First-principles data

Task: estimate the r2SCAN+U, scaled to measurement result for Mg2O4Si [R-3].
Answer: r2SCAN+U-derived photon energy of Mn(II) emission 2.49 eV